Calculated properties

r²SCAN + spin-orbit coupling predicts that electron transport in GeS3Tl2 [No. 2] has a maximum S²σ/τ at room temperature for abs(S) ≥ 100 μV/K of 16 ×10¹⁰ W/(m K² s).

HSE06 + spin-orbit coupling predicts that positive charge carriers (holes) in Ca2N3V [No. 15] has a largest ratio of power factor to scattering time at room temperature of 16 ×10¹⁰ W/(m K² s), a largest ratio of power factor to scattering time at 600 K of 27 ×10¹⁰ W/(m K² s) and a largest ratio of power factor to scattering time at 900 K of 33 ×10¹⁰ W/(m K² s).

r²SCAN + spin-orbit coupling gives holes in BaInGeF [P4/nmm] (remark: The undoped crystal's own electrons and holes change the coefficient by 10 μV/K or more up to 10²⁰ per cm³ at 300 K, up to 10²¹ at 600 K and up to 10²¹ at 900 K, and the second set's often at heavier doping and lower temperature too. Those values, of which some even have their sign reversed, hang on the overlap, and on giving electrons and holes the same relaxation time. r2SCAN can close a real gap. HSE06 gives these bands no gap) a thermopower at 900 K for a doping level of 1e+18 cm⁻³ of 14 μV K⁻¹, a thermopower at 900 K for a doping level of 1e+19 cm⁻³ of 14 μV K⁻¹, a thermopower at 900 K for a doping level of 1e+20 cm⁻³ of 16 μV K⁻¹ and a thermopower at 900 K for a doping level of 1e+21 cm⁻³ of 23 μV K⁻¹.

PBEsol + spin-orbit coupling predicts that C3Hf2Zr2 [No. 12] has a plasma frequency ω_p of 3.6 eV, a root mean square electron velocity on the Fermi surface of 0.46 ×10⁶ m/s, a logarithmic average phonon frequency ω_log of 34 meV, a λ-weighted rms phonon frequency √⟨ω²⟩ of 47 meV, a λ⟨ω²⟩ of 660 meV² and a phonon energy at which the cumulative electron-phonon coupling λ(ω) reaches half its total of 29 meV.

r²SCAN+rVV10 gives BaBiLi [No. 194] (at 600 K) a κ_L,a of 1.4 W/(m K), a κ_ph ∥ b of 1.4 W/(m K) and a κ_L along c of 1.1 W/(m K).

DFT-r2SCAN predicts that ordered Hf0.875Zr0.125O2 [No. 2] has a vibrational Helmholtz free energy at 50 K of 69 meV per atom, a vibrational Helmholtz free energy at 100 K of 67 meV per atom, a vibrational Helmholtz free energy at 200 K of 59 meV per atom, a vibrational Helmholtz free energy at 298 K of 43 meV per atom, a vibrational Helmholtz free energy at 600 K of -40 meV per atom and a vibrational Helmholtz free energy at 1000 K of -205 meV per atom.

DFT-r2SCAN predicts that BaCoPr2S5 [No. 140] (at 600 K) has a phonon frequency below which 50% of the heat is carried of 40 cm⁻¹ and a phonon frequency below which 90% of the heat is carried of 138 cm⁻¹.

r²SCAN+rVV10 and r²SCAN predicts that ordered Hg0.2Cd0.8S [No. 160] has a stiffness matrix element C11 of 89.5 GPa, a stiffness matrix element C12 of 52.8 GPa, a stiffness matrix element C13 of 47.1 GPa, a stiffness matrix element C33 of 94.1 GPa, a stiffness matrix element C44 of 13.1 GPa and a stiffness matrix element C14 of -7.3 GPa.